Calculated properties

Crystal; Space group; Method; Mean Bader basin volume (Ca) [Å³]; Mean Bader basin volume (Mg) [Å³]; Mean Bader basin volume (Sb) [Å³]
CaMgSb2; Pnma, #62; r2SCAN+rVV10; 15.5; 7.1; 43.8